First-principles data

C2 K2 Mg1 O6 in R$\bar{3}$m, substitutional silver on the magnesium site, sublattice concentration 1/4 by MS-PBEl (remark: doubtful: it includes the strain energy of another functional's geometry) → energy of substitution 6.8 eV
Fe2 Mo1 Ti3 in P4/mmm by r2SCAN → unit-cell parameter a 2.991 Å, unit-cell edge length c 9.224 Å, calculated density 7.069 g cm⁻³, ⟨d$_{NN}$⟩ 2.593 Å, average distance between Mo and its 14 nearest neighbours 2.850 Å
double perovskite Sr$_{2}$InNbO$_{6}$ in P2$_{1}$/c, substitutional zirconium on the niobium site, sublattice concentration 1/4 by MACE-MPA-0 (machine-learned potential) → energy of substitution -0.4 eV
Al1 Cu1 Mn1 Pt1(110) surface in F$\bar{4}$3m, 10.6-Å-thick slab by vdW-DF-cx → magnetization M 1.0 Bohr magnetons per atom